First-principles data

| formula | space group | system | theory | remark | result |
|---|---|---|---|---|---|
| 4H-SiC | P63mc | interstitial O next to interstitial O, 4H polytype, charge 0, Cs symmetry, local vibrational mode: the highest of 4 | r2SCAN | - | ¹⁶O → ¹⁸O isotope shift of the harmonic frequency (both defect O atoms substituted) -27.3 cm-1; change in harmonic vibrational frequency when carbon-13 replaces one carbon-12 atom 1.39 Å from the defect's oxygen -23.3 cm-1 |
| monoclinic hafnium(IV) oxide | - | C at the O position neighboring In at the Hf position (C_O–In_Hf), charge +3, at a 3-fold site of O, C1 symmetry, local vibrational mode: the 2nd highest of 3 | r2SCAN | its lab check passed, but had no case like this; the structure may be metastable in r2SCAN | Δω_harm (¹²C→¹³C at defect C) -24.7 cm-1 |
| alpha-quartz silicon(IV) oxide | #154 | Al at the Si position neighboring C at the Si position (Al_Si–C_Si), charge -1, C1 symmetry, local vibrational mode: the 4th highest of 5, in a phonon gap | r2SCAN | its lab check passed, but had no case like this | Δω_harm (¹²C→¹³C at defect C) -10.1 cm-1 |
| elemental silicon (Si) | - | N interstitial (N_i), charge -1, C2 symmetry, local vibrational mode: the 2nd highest of 2 | r2SCAN | - | Δω_harm (¹⁴N → ¹⁵N at the defect N) -4.0 cm-1 |